Simulation summary

| compound | symmetry | case | functional | lowest optical phonon at the zone centre (negative if imaginary) [cm⁻¹] |
|---|---|---|---|---|
| AlPd₂Cu | #225 | - | DFT (r2SCAN) | 149.5 |
| MgCd₄Te₅ | #119 | biaxial ε∥ = -2%, (001) plane | PET-OMat-S (machine-learned potential) | 28.10 |
| Rh₂Ni₂Mg₃In | #69 | biaxial ε∥ = -1.5%, (100) plane | DFT (r2SCAN) | 66.57 |
| ZrSnTe4 | P2/m | - | rVV10 | 29.23 |
| IrRhPt10 | I4/mmm | -1.5% biaxial strain in the (001) plane | DFT (r2SCAN) | 44.40 |
| TaNbAl₄ | #216 | - | PET-MAD-S 1.6 (machine-learned potential) | 127.8 |
| ZnIn2Se4 | P-42m | -2% biaxial strain in the (001) plane | DFT (r2SCAN) | 55.31 |
| FeAl2Si | P63/mmc | - | hybrid DFT (HSE06) | 154.5 |